{"compound": "L12 Pt₃Ge", "space_group": "Pm3̄m", "method": "HISS", "theoretical band gap [eV]": 0.00}